1. tetragonal SrPd₄Sn₂ [I4/mcm]: DFT (r2SCAN) second-order elastic constant C11 143 GPa, second-order elastic constant C12 79.9 GPa, second-order elastic constant C13 93.9 GPa, second-order elastic constant C33 174 GPa, second-order elastic constant C44 21.8 GPa, second-order elastic constant C66 15.2 GPa
2. cubic LiScPdSn [F4̄3m]: DFT (r2SCAN) bulk modulus B 100 GPa
3. cubic Ba₄Zn₆F₁₉ [I23]: DFT (r2SCAN) plasma frequency 1.98 eV, root-mean-square Fermi velocity 5.71 ×10⁵ m/s, figure of merit ρ_0λ 71.9 ×10⁻¹⁶ Ω m²
4. tetragonal Hf₂Ni₄AlSi₃ [P4̄m2]: DFT (r2SCAN) second-order elastic constant C11 271 GPa, second-order elastic constant C12 111 GPa, second-order elastic constant C13 170 GPa, second-order elastic constant C33 211 GPa, second-order elastic constant C44 91.9 GPa, second-order elastic constant C66 89.4 GPa
5. cubic Zr₆Co₇Al₁₆ [Fm3̄m]: DFT (r2SCAN) mean net atomic charge of Zr from Bader analysis 1.18 e, mean net atomic charge of Co from Bader analysis -3.32 e, mean net atomic charge of Al from Bader analysis 1.01 e
6. triclinic In₁₂Ga₆Bi [P1̄]: DFT (r2SCAN) density of states at the Fermi level with spin-orbit coupling 0.40 per eV per atom
7. monoclinic Pb₂ZnO₂I₂ [C2/m]: r2SCAN+rVV10 d_NN(Zn–O) 1.89 Å, d_NN(Pb–O) 2.35 Å, d_NN(Zn–I) 3.07 Å
8. Nb2VS6 [C2/m]: r2SCAN+rVV10 ρλ figure of merit along the worst transport axis 432 ×10⁻¹⁶ Ω m²
9. tetragonal Ba₂MgGa₇ [P4̄m2]: DFT (r2SCAN) formation enthalpy -0.5 eV atom⁻¹
10. FeTaTe4 [Pmn21]: hybrid DFT (HSE06) calculated band-gap energy 0.0 eV
11. rhombohedral Sr₃ScIrO₆ [R3̄c]: hybrid DFT (HSE06) calculated band-gap energy 3.9 eV
12. rhombohedral Ba₆IrPtAu₂ [R3]: DFT (r2SCAN) second-order elastic constant C11 37.2 GPa, second-order elastic constant C12 20.9 GPa, second-order elastic constant C13 21.1 GPa, second-order elastic constant C33 37.1 GPa, second-order elastic constant C44 12.4 GPa, second-order elastic constant C14 -0.9 GPa
13. LuNi4Sn [F-43m]: DFT (r2SCAN) reflectivity (450 nm) 52 %, reflectivity (550 nm) 52 %, reflectivity (633 nm) 49 %, reflectivity (650 nm) 48 %
14. tetragonal ScMnCoC₂ [I4̄m2]: DFT (r2SCAN) 2p orbital population per C atom (occupied states) 3.3, DOS-weighted average of E − E_F over occupied C 2p states -4.95 eV
15. rhombohedral Ac₂IrTe [R3̄m]: r2SCAN+rVV10 DOS-weighted average of E − E_F over occupied Te 5s states -11.24 eV, 5p orbital population per Te atom (occupied states) 4.4, DOS-weighted average of E − E_F over occupied Te 5p states -2.96 eV
16. triclinic CsBe₂TiF₈ [P1̄]: r2SCAN+U 5p orbital population per Cs atom (occupied states) 5.9, occupied Cs 5p band centre relative to the VBM -7.12 eV, 3d orbital population per Ti atom (occupied states) 1.9, occupied Ti 3d band centre relative to the VBM -3.52 eV, 2p orbital population per F atom (occupied states) 5.6, occupied F 2p band centre relative to the VBM -5.43 eV
17. orthorhombic Y₃Ni₆Sn₅ [Immm]: DFT (r2SCAN) ħω_p (intraband, unscreened) 3.36 eV, minimum Drude plasma frequency over polarization directions 2.97 eV, first (lowest) plasmon energy 14.46 eV, LSPR quality factor −ε′/ε″ (λ = 633 nm) 0.04, α_s (opaque sample) 45 %, T_lum (film thickness 10 nm) 33 %
18. Ca2MgTcO6 [P21/c]: DFT (r2SCAN) Ca 3d projected DOS at the Fermi level (states/eV per Ca atom) 0.023, Tc 4d projected DOS at the Fermi level (states/eV per Tc atom) 0.86, O 2p projected DOS at the Fermi level (states/eV per O atom) 0.11
19. orthorhombic Fe₅Ga [Cmmm]: DFT (r2SCAN) imaginary part of the interband dielectric function at 0.5 eV 55, imaginary part of the interband dielectric function at 0.75 eV 42, imaginary part of the interband dielectric function at 1 eV 31, imaginary part of the interband dielectric function at 1.25 eV 28, imaginary part of the interband dielectric function at 1.5 eV 20, imaginary part of the interband dielectric function at 2 eV 17
20. cubic LaAgZnIn [F4̄3m]: DFT (r2SCAN) color coordinate L* 82, a* 2, colour coordinate b* 11, C* 11
21. orthorhombic TiCoRhCu [Pmmm]: DFT (r2SCAN) N(E_F) 0.36 per eV per atom
22. monoclinic Sc₆Ge₂Te₃S [C2/m]: DFT (r2SCAN) calculated E_gap with SO coupling 0.00 eV
23. orthorhombic CuGa₆ [Cmcm]: DFT (r2SCAN) volume-specific absorption cross-section σ_abs/V of a small sphere in H₂O (400–700 nm) 5.3 μm²/μm³, volume-specific absorption cross-section σ_abs/V of a small sphere in H₂O (700–1350 nm) 1.4 μm²/μm³
24. tetragonal BaAu₂GaSi [P4/nmm]: DFT (r2SCAN) N(E_F) 0.46 per eV per atom
25. hexagonal Ba₃NiSb₂O₉ [P6₃/mmc]: r2SCAN+U highest spin moment in any atom-centred sphere 1.73 Bohr magnetons, ΔE (lowest non-altermagnetic order minus lowest altermagnetic order) -9.0 meV per magnetic atom
26. cubic Nb₃Mo [Fm3̄m]: DFT (r2SCAN) mean Bader basin volume V_Bader of Nb 16.6 Å^3, mean Bader basin volume V_Bader of Mo 19.4 Å^3
27. monoclinic MgPdZn₆ [C2/m]: DFT (r2SCAN) real part of the dielectric constant at a wavelength of 633 nm -14, ε_2 at 633 nm 29
28. tetragonal Ti₂RhPt₉ [P4/mmm]: DFT (r2SCAN) d_NN(Ti–Pt) 2.69 Å, d_NN(Pt–Pt) 2.75 Å, d_NN(Rh–Pt) 2.77 Å
29. hexagonal InGa₂ [P6₃/mmc]: DFT (r2SCAN) formation enthalpy 0.1 eV atom⁻¹
30. rhombohedral Ba₄US₆ [R3̄c]: r2SCAN+rVV10 occupied S 3p band centre relative to the VBM -2.70 eV
31. tetragonal CsRb₂Hg₂Br₇ [I4/mmm]: r2SCAN+rVV10 electron effective mass m_n* (density of states) 0.37 m0, effective density of states in the conduction band at 300 K 5.7e+18 cm^-3, splitting between the lowest and second-lowest conduction bands 1.62 eV, m_h 0.63 m0, density of states effective mass of holes 1.8 m0, valence-band effective DOS at 300 K 5.8e+19 cm^-3
32. triclinic TlMoHCl₆ [P1]: r2SCAN+U+rVV10 mean Bader basin volume V_Bader of Tl 32.4 Å^3, mean Bader basin volume V_Bader of Mo 12.4 Å^3, mean Bader basin volume V_Bader of H 2.5 Å^3, mean Bader basin volume V_Bader of Cl 29.0 Å^3